Computed values

Calculations on CaAl2Si2-type BaCd2As2 in #164 with HSE06 yield an average volume per atom of 27.7 Å^3/atom.

With HSEsol, we obtain for BaAg2O2 in #141 an average volume per atom of 18.0 Å^3/atom.

With r2SCAN, we obtain for Mg16Sn16(CN2)N30 in #1 (NSP calculation) an average volume per atom of 14.1 Å^3/atom.

With r2SCAN, we obtain for Sc6In2O in #225 an average volume per atom of 20.1 Å^3/atom.

With r2SCAN, we obtain for Zr18Al18C29S in P31m (no spin) an average volume per atom of 12.3 Å^3/atom.

With r2SCAN, we obtain for Mn4Fe3Al in #123 an average volume per atom of 13.0 Å^3/atom.

Calculations on Zn16NbSi15O48 in #1 with r2SCAN yield an average volume per atom of 11.2 Å^3/atom.

Calculations on Sc3S4 in C2/m with r2SCAN yield an average volume per atom of 20.1 Å^3/atom.